Relaxed structures from a DFT study of Al on Cd's site at the Cd core of the 30° Shockley partial in CdTe (F-43m)

They can include metastable forms and reference structures, such as a clean host or a free molecule. Learned potentials proposed many of the starting structures, and made any amorphous part.

The defect in the dipole's cell (AlCd287Te288, charge -1), relaxed in r2SCAN:
576
Lattice="24.8616 -22.7179 1.0841 23.4425 22.7179 -1.3517 0 0 18.5481" pbc="T T T"
Cd 33.181 11.867 -0.669
Te 30.518 10.884 -0.556
Cd 17.081 11.768 -0.551
Te 27.883 7.089 -0.47
Cd 22.486 8.002 -0.455
Cd 30.543 8.054 -0.544
Te 22.475 10.848 -0.485
Cd 25.152 11.804 -0.49
Te 17.12 14.629 -0.54
Te 25.17 14.644 -0.454
Cd 19.812 15.563 -0.46
Cd 27.849 15.615 -0.502
Cd 27.962 4.255 -0.383
Te 19.878 18.411 -0.368
Te 27.894 18.448 -0.41
Cd 22.57 19.378 -0.355
Cd 25.518 0.469 -0.161
Cd 17.449 0.376 -0.058
Te 20.357 -4.255 0.128
Cd 23.016 -3.313 0.055
Cd 31.104 -3.337 0.086
Te 36.607 -4.189 0.179
Cd 36.599 -7.068 0.313
Cd 15.046 -3.248 0.347
Te 17.764 -8.046 0.35
Cd 12.418 -7.078 0.619
Te 9.738 -8.036 0.733
Te 12.401 -4.281 0.694
Cd 39.275 -3.25 0.681
Cd 7.135 -3.281 0.854
Te 47.586 -0.495 0.872
Cd 44.941 0.475 0.939
Te 7.232 -0.447 0.97
Te 39.31 -0.369 1.128
Cd 4.596 0.503 1.098
Te 4.869 3.338 1.336
Cd 7.591 4.259 1.342
Cd 39.847 4.285 1.419
Te 7.652 7.113 1.443
Te 39.89 7.108 1.44
Te 13.116 3.181 1.617
Te 37.159 3.327 1.61
Cd 10.37 7.991 1.552
Cd 34.534 8.118 1.619
Te 34.53 10.932 1.639
Cd 13.067 11.807 1.636
Te 15.758 7.041 1.731
Cd 15.774 4.173 1.782
Te 31.895 7.105 1.767
Cd 18.437 7.98 1.817
Cd 26.527 8.031 1.85
Te 18.439 10.838 1.773
Te 26.502 10.868 1.827
Cd 21.121 11.782 1.831
Cd 29.174 11.834 1.767
Te 29.179 14.664 1.809
Te 21.263 3.302 1.93
Te 29.314 3.299 1.941
Cd 31.959 4.276 1.88
Te 23.856 7.081 1.869
Te 21.15 14.63 1.861
Cd 23.833 15.588 1.868
Cd 26.575 19.406 1.917
Te 34.856 -0.436 1.962
Cd 13.595 0.308 1.99
Cd 23.93 4.241 1.955
Te 23.889 18.43 1.961
Cd 29.527 0.472 2.132
Te 26.874 -0.488 2.165
Cd 21.509 0.473 2.165
Te 18.872 -0.486 2.256
Te 24.382 -4.259 2.378
Te 32.511 -4.231 2.419
Cd 27.051 -3.321 2.362
Cd 24.383 -18.443 2.463
Te 24.466 -15.605 2.54
Cd 27.153 -14.653 2.507
Te 27.179 -11.809 2.526
Cd 29.866 -10.871 2.538
Te 21.779 -8.04 2.545
Te 29.862 -8.021 2.488
Cd 24.45 -7.094 2.484
Cd 32.55 -7.091 2.539
Cd 19.009 -3.31 2.453
Cd 35.197 -3.285 2.46
Al 37.19 0.771 2.458
Te 21.7 -19.415 2.55
Cd 19.126 -14.657 2.648
Te 35.244 -11.857 2.617
Cd 21.805 -10.872 2.576
Te 37.945 -8.037 2.644
Te 16.372 -4.289 2.631
Te 19.131 -11.83 2.676
Cd 16.421 -7.1 2.677
Cd 13.771 -10.859 2.858
Te 13.754 -8.046 2.919
Cd 40.638 -7.123 2.851
Te 40.7 -4.262 2.931
Cd 43.417 -3.353 3.042
Cd 11.124 -3.279 3.04
Cd 8.412 -7.078 3.061
Te 8.439 -4.258 3.154
Te 43.616 -0.514 3.246
Te 11.187 -0.473 3.332
Cd 8.578 0.537 3.27
Te 3.262 -0.47 3.408
Cd 40.96 0.396 3.405
Cd 0.612 0.484 3.471
Te 8.946 3.348 3.667
Te 41.156 3.255 3.682
Cd 38.578 8.109 3.763
Cd 11.716 4.182 3.865
Te 11.698 7.051 3.894
Te 35.896 7.204 3.921
Cd 35.938 4.403 3.997
Cd 14.394 7.963 4.045
Te 14.403 10.838 3.968
Cd 33.183 11.867 3.969
Te 17.208 3.283 4.145
Te 19.812 7.072 4.15
Cd 30.548 8.059 4.089
Te 30.519 10.887 4.079
Cd 17.086 11.777 4.086
Cd 25.153 11.809 4.148
Te 17.116 14.635 4.09
Cd 27.849 15.617 4.135
Te 33.335 3.284 4.152
Cd 19.877 4.224 4.239
Te 27.886 7.091 4.167
Cd 22.489 8.011 4.184
Te 22.475 10.855 4.153
Te 25.169 14.648 4.183
Cd 19.808 15.568 4.181
Te 27.894 18.451 4.224
Te 25.303 3.302 4.283
Cd 27.96 4.255 4.252
Te 19.871 18.415 4.282
Cd 22.564 19.38 4.288
Cd 33.558 0.434 4.409
Te 14.903 -0.505 4.5
Te 22.873 -0.479 4.492
Te 30.893 -0.492 4.451
Cd 25.524 0.472 4.473
Cd 17.523 0.472 4.578
Cd 28.401 -18.438 4.743
Te 28.426 -4.257 4.688
Cd 23.027 -3.309 4.693
Cd 31.104 -3.323 4.724
Te 25.704 -19.398 4.774
Te 28.489 -15.593 4.822
Cd 31.189 -14.662 4.85
Cd 25.828 -10.872 4.843
Te 25.81 -8.032 4.804
Cd 28.49 -7.098 4.799
Te 20.372 -4.261 4.77
Te 36.653 -4.16 4.797
Cd 20.37 -18.457 4.875
Te 20.457 -15.623 4.949
Cd 23.134 -14.657 4.863
Te 23.149 -11.82 4.889
Te 31.217 -11.807 4.859
Cd 33.917 -10.894 4.934
Te 33.927 -8.025 4.862
Cd 20.434 -7.087 4.867
Cd 36.603 -7.035 4.937
Cd 15.028 -3.283 4.948
Cd 17.801 -10.866 5.002
Te 17.773 -8.048 4.989
Cd 37.333 0.75 5.074
Te 15.123 -11.794 5.163
Cd 12.42 -7.088 5.254
Cd 39.382 -3.346 5.281
Te 9.737 -8.033 5.372
Te 12.396 -4.281 5.353
Cd 7.136 -3.285 5.483
Te 47.584 -0.493 5.518
Te 7.247 -0.45 5.594
Cd 44.928 0.464 5.594
Cd 4.609 0.505 5.731
Te 39.749 -0.563 5.773
Cd 12.493 0.304 5.832
Te 4.877 3.338 5.972
Cd 7.605 4.253 5.999
Cd 39.884 4.354 5.984
Te 7.657 7.109 6.087
Te 39.929 7.167 6.06
Te 13.03 3.172 6.184
Cd 10.378 7.97 6.233
Te 37.264 3.383 6.254
Cd 34.544 8.118 6.251
Te 34.533 10.934 6.277
Cd 13.058 11.812 6.271
Cd 15.741 4.079 6.44
Cd 31.971 4.27 6.433
Te 15.734 6.977 6.372
Te 31.903 7.103 6.395
Te 18.428 10.819 6.411
Cd 29.173 11.832 6.404
Te 29.175 14.662 6.446
Te 23.859 7.084 6.506
Cd 18.404 7.956 6.457
Cd 26.53 8.033 6.483
Te 26.501 10.87 6.464
Cd 21.109 11.771 6.47
Te 21.145 14.622 6.498
Cd 23.828 15.585 6.506
Te 21.27 3.303 6.572
Te 29.322 3.3 6.568
Cd 23.935 4.245 6.592
Te 23.89 18.427 6.599
Cd 26.577 19.404 6.555
Te 35.096 -0.385 6.674
Te 26.88 -0.483 6.8
Cd 21.519 0.473 6.797
Cd 29.535 0.472 6.754
Te 18.882 -0.478 6.888
Te 24.389 -4.251 7.018
Te 32.528 -4.231 7.04
Cd 27.059 -3.316 6.998
Cd 35.191 -3.205 7.034
Cd 24.38 -18.445 7.096
Cd 27.152 -14.651 7.141
Te 29.866 -8.018 7.121
Cd 24.458 -7.085 7.12
Cd 18.994 -3.307 7.073
Te 21.7 -19.42 7.177
Te 24.467 -15.606 7.174
Te 27.18 -11.807 7.16
Cd 21.821 -10.856 7.213
Cd 29.867 -10.867 7.171
Te 21.787 -8.027 7.187
Cd 32.555 -7.087 7.164
Cd 19.166 -14.627 7.277
Te 35.244 -11.871 7.263
Te 19.148 -11.805 7.314
Te 37.939 -8.036 7.273
Cd 16.422 -7.084 7.304
Te 16.359 -4.277 7.261
Cd 13.772 -10.853 7.491
Cd 40.644 -7.17 7.509
Te 13.758 -8.041 7.557
Te 40.709 -4.319 7.609
Cd 8.407 -7.078 7.701
Cd 43.402 -3.356 7.694
Cd 11.084 -3.218 7.671
Te 8.423 -4.261 7.793
Te 43.648 -0.517 7.938
Cd 8.641 0.429 7.911
Te 3.27 -0.471 8.041
Cd 41.037 0.53 8.046
Cd 0.619 0.484 8.109
Te 11.232 -0.485 8.16
Te 8.926 3.285 8.316
Te 41.184 3.344 8.297
Cd 38.585 8.109 8.382
Cd 11.698 4.039 8.525
Cd 35.89 4.381 8.513
Te 11.704 6.956 8.547
Te 35.905 7.191 8.555
Te 14.395 10.825 8.598
Cd 33.182 11.867 8.603
Cd 14.373 7.95 8.668
Cd 30.55 8.053 8.713
Te 30.52 10.883 8.714
Cd 17.083 11.753 8.73
Te 17.122 14.611 8.748
Te 17.195 3.233 8.789
Te 33.297 3.324 8.776
Te 19.807 7.063 8.782
Te 27.887 7.092 8.801
Cd 22.483 8.006 8.818
Te 22.472 10.852 8.79
Cd 25.15 11.807 8.784
Te 25.167 14.647 8.821
Cd 19.809 15.559 8.821
Cd 27.846 15.617 8.772
Cd 33.554 0.5 8.891
Te 25.307 3.303 8.918
Cd 19.847 4.211 8.866
Cd 27.964 4.258 8.874
Te 19.877 18.408 8.923
Te 27.891 18.451 8.866
Cd 22.569 19.375 8.929
Te 14.862 -0.556 8.965
Te 22.869 -0.477 9.132
Te 30.915 -0.49 9.07
Cd 25.521 0.473 9.104
Cd 17.446 0.376 9.215
Te 28.439 -4.251 9.324
Cd 23.019 -3.308 9.328
Cd 31.122 -3.326 9.337
Te 25.703 -19.398 9.409
Cd 28.4 -18.441 9.376
Te 25.818 -8.026 9.44
Cd 28.498 -7.094 9.433
Te 20.36 -4.249 9.402
Te 36.614 -4.173 9.411
Cd 20.422 -18.436 9.512
Te 28.484 -15.595 9.457
Cd 31.18 -14.659 9.482
Cd 23.153 -14.647 9.501
Te 23.16 -11.811 9.527
Te 31.213 -11.805 9.493
Cd 25.839 -10.866 9.48
Te 33.919 -8.021 9.496
Cd 20.43 -7.075 9.504
Te 20.476 -15.604 9.588
Cd 17.8 -10.857 9.636
Cd 33.91 -10.884 9.564
Te 17.768 -8.038 9.623
Cd 36.601 -7.049 9.57
Cd 15.046 -3.247 9.62
Te 15.123 -11.792 9.798
Cd 12.419 -7.078 9.892
Cd 39.318 -3.382 9.904
Te 9.739 -8.035 10.007
Te 12.401 -4.281 9.967
Cd 7.132 -3.281 10.129
Te 47.613 -0.5 10.17
Te 7.228 -0.447 10.246
Te 39.624 -0.52 10.313
Cd 44.972 0.47 10.26
Cd 4.591 0.502 10.377
Te 4.864 3.337 10.612
Cd 7.587 4.258 10.616
Cd 39.947 4.373 10.628
Te 7.65 7.112 10.717
Te 39.924 7.181 10.698
Cd 37.233 0.762 10.763
Cd 10.368 7.989 10.825
Te 13.115 3.181 10.891
Te 37.243 3.516 10.873
Cd 34.546 8.118 10.878
Te 34.534 10.932 10.912
Cd 13.064 11.805 10.905
Te 15.757 7.041 11.005
Te 31.901 7.116 11.033
Cd 29.175 11.834 11.035
Cd 15.773 4.173 11.057
Cd 31.944 4.29 11.078
Te 23.856 7.083 11.141
Cd 18.437 7.98 11.096
Cd 26.527 8.032 11.117
Te 18.438 10.838 11.06
Te 26.503 10.869 11.099
Cd 21.119 11.781 11.109
Te 21.148 14.629 11.143
Te 29.181 14.664 11.081
Cd 23.832 15.587 11.147
Te 21.262 3.304 11.202
Te 29.31 3.299 11.202
Cd 23.927 4.243 11.222
Te 23.888 18.428 11.245
Cd 26.574 19.405 11.195
Te 34.847 -0.497 11.321
Cd 13.594 0.308 11.264
Te 26.883 -0.484 11.427
Cd 21.507 0.475 11.435
Cd 29.538 0.472 11.366
Te 18.871 -0.485 11.529
Te 24.388 -4.251 11.65
Cd 27.058 -3.317 11.628
Cd 24.396 -18.443 11.741
Te 32.503 -4.252 11.683
Cd 19.009 -3.308 11.727
Cd 35.199 -3.345 11.706
Te 21.714 -19.415 11.827
Te 24.472 -15.605 11.816
Cd 27.158 -14.653 11.781
Te 27.179 -11.81 11.8
Cd 21.822 -10.855 11.847
Cd 29.866 -10.876 11.811
Te 21.787 -8.026 11.818
Te 29.856 -8.027 11.76
Cd 24.459 -7.086 11.755
Cd 32.544 -7.11 11.807
Cd 19.168 -14.621 11.911
Te 35.242 -11.86 11.889
Te 19.147 -11.8 11.948
Te 37.939 -8.039 11.908
Cd 16.422 -7.098 11.949
Te 16.373 -4.287 11.905
Cd 13.773 -10.856 12.128
Cd 40.638 -7.149 12.142
Te 13.755 -8.044 12.193
Te 40.689 -4.286 12.235
Cd 8.414 -7.079 12.335
Cd 43.402 -3.363 12.325
Cd 11.124 -3.279 12.314
Te 8.441 -4.259 12.427
Cd 8.579 0.537 12.543
Te 11.188 -0.474 12.607
Te 43.592 -0.515 12.556
Cd 40.974 0.509 12.641
Te 3.263 -0.471 12.694
Cd 0.613 0.483 12.775
Te 8.946 3.348 12.94
Te 41.172 3.322 12.943
Cd 38.586 8.112 13.03
Cd 11.716 4.184 13.139
Cd 35.852 4.411 13.197
Te 11.698 7.053 13.168
Te 35.897 7.21 13.2
Te 14.401 10.842 13.241
Cd 33.188 11.862 13.244
Cd 14.394 7.966 13.319
Cd 30.544 8.066 13.35
Te 17.209 3.283 13.419
Te 33.273 3.331 13.417
Te 19.814 7.07 13.426
Te 27.886 7.092 13.436
Te 22.478 10.852 13.427
Te 30.52 10.892 13.35
Cd 17.083 11.783 13.371
Cd 25.155 11.805 13.421
Te 17.11 14.645 13.392
Cd 27.852 15.614 13.409
Cd 19.878 4.222 13.513
Cd 27.95 4.258 13.51
Cd 22.491 8.007 13.459
Te 25.173 14.644 13.457
Cd 19.805 15.569 13.461
Te 27.898 18.447 13.498
Cd 33.47 0.518 13.613
Te 25.297 3.301 13.551
Te 19.861 18.419 13.567
Cd 22.559 19.381 13.569
Te 30.856 -0.502 13.716
Cd 25.521 0.471 13.731
Te 14.904 -0.505 13.775
Te 22.871 -0.48 13.761
Cd 17.524 0.472 13.853
Cd 28.401 -18.441 14.022
Te 20.371 -4.26 14.044
Te 28.423 -4.259 13.961
Cd 23.027 -3.31 13.965
Cd 31.103 -3.337 13.982
Te 25.703 -19.399 14.059
Te 28.486 -15.596 14.099
Cd 23.144 -14.651 14.138
Cd 31.187 -14.668 14.125
Te 31.212 -11.814 14.134
Cd 25.831 -10.871 14.117
Te 25.808 -8.031 14.078
Te 33.915 -8.039 14.137
Cd 20.434 -7.085 14.141
Cd 28.488 -7.101 14.071
Te 36.617 -4.198 14.08
Cd 20.416 -18.441 14.152
Te 20.464 -15.609 14.225
Te 23.151 -11.815 14.164
Cd 33.913 -10.908 14.209
Cd 36.598 -7.079 14.213
Cd 15.028 -3.284 14.223
Cd 17.801 -10.863 14.275
Te 17.772 -8.045 14.263
Te 15.121 -11.791 14.438
Cd 12.421 -7.09 14.53
Te 9.739 -8.037 14.646
Te 12.396 -4.283 14.628
Cd 39.323 -3.38 14.559
Cd 7.14 -3.285 14.757
Te 47.549 -0.491 14.809
Te 7.253 -0.451 14.87
Cd 44.888 0.463 14.911
Te 39.587 -0.511 14.951
Cd 4.617 0.505 15.01
Cd 12.495 0.305 15.106
Te 4.88 3.338 15.249
Cd 7.608 4.254 15.274
Cd 39.941 4.366 15.281
Te 39.918 7.172 15.34
Te 7.658 7.109 15.363
Cd 37.201 0.754 15.493
Te 13.031 3.173 15.458
Te 37.233 3.508 15.513
Cd 10.379 7.971 15.509
Cd 34.547 8.11 15.543
Cd 13.062 11.81 15.548
Te 15.734 6.979 15.646
Te 34.535 10.926 15.556
Cd 15.742 4.08 15.714
Cd 31.914 4.309 15.722
Te 31.892 7.129 15.67
Cd 18.405 7.955 15.733
Te 18.43 10.819 15.688
Te 26.503 10.866 15.738
Cd 21.112 11.769 15.744
Cd 29.175 11.829 15.679
Te 29.178 14.659 15.721
Te 21.272 3.3 15.847
Te 29.291 3.297 15.838
Te 23.861 7.08 15.78
Cd 26.531 8.029 15.757
Te 21.15 14.619 15.771
Cd 23.833 15.582 15.779
Cd 26.582 19.401 15.827
Cd 23.937 4.24 15.868
Te 23.896 18.424 15.87
Te 34.815 -0.52 15.952
Cd 29.501 0.469 16.023
Te 26.855 -0.491 16.069
Cd 21.522 0.469 16.071
Te 18.884 -0.48 16.161
Te 24.383 -4.256 16.292
Te 32.484 -4.261 16.323
Cd 18.994 -3.309 16.347
Cd 27.054 -3.323 16.273
Cd 24.376 -18.448 16.381
Cd 27.146 -14.658 16.418
Te 27.171 -11.814 16.437
Cd 29.859 -10.882 16.447
Te 29.848 -8.033 16.397
Cd 24.454 -7.091 16.395
Cd 32.537 -7.119 16.443
Cd 35.178 -3.37 16.365
Te 21.69 -19.423 16.472
Te 24.458 -15.609 16.454
Te 35.245 -11.87 16.54
Cd 21.818 -10.859 16.488
Te 21.782 -8.03 16.461
Te 16.359 -4.279 16.536
Cd 19.163 -14.625 16.552
Te 19.142 -11.805 16.589
Te 37.938 -8.035 16.556
Cd 16.422 -7.086 16.581
Cd 13.773 -10.858 16.772
Te 13.758 -8.046 16.833
Cd 40.628 -7.112 16.792
Te 40.656 -4.245 16.915
Cd 11.085 -3.218 16.945
Cd 8.408 -7.08 16.974
Cd 43.379 -3.351 16.969
Te 8.426 -4.263 17.066
Te 43.5 -0.501 17.216
Cd 8.647 0.43 17.186
Te 3.27 -0.473 17.313
Te 11.236 -0.486 17.435
Cd 0.622 0.483 17.379
Cd 40.858 0.513 17.354
Te 8.929 3.286 17.59
Te 41.137 3.322 17.608
Cd 38.582 8.092 17.683
Cd 11.701 4.041 17.799
Te 11.706 6.958 17.822
Cd 35.842 4.362 17.853
Te 35.899 7.169 17.851
Cd 14.376 7.952 17.942
Te 14.397 10.828 17.875
Te 33.24 3.347 18.049
Te 17.197 3.232 18.063
Cd 19.85 4.207 18.141
Te 19.809 7.059 18.055
Te 14.865 -0.557 18.24
Cd 33.444 0.543 18.214
Te 25.305 3.299 18.197
Te 22.866 -0.481 18.409
Te 30.843 -0.505 18.354
Te 28.423 -4.261 18.602
Te 25.705 -19.4 18.687
Cd 28.402 -18.441 18.651
Te 28.482 -15.595 18.732
Te 25.808 -8.035 18.716
Cd 28.487 -7.104 18.713
Cd 20.388 -18.447 18.798
Cd 23.132 -14.657 18.779
Cd 31.179 -14.661 18.758
Te 23.148 -11.821 18.803
Te 31.21 -11.808 18.769
Cd 25.828 -10.875 18.757
Cd 33.907 -10.888 18.841
Te 33.913 -8.024 18.775
Cd 20.426 -7.081 18.781
Te 20.451 -15.615 18.867
Cd 17.794 -10.866 18.917
Te 15.118 -11.809 19.078
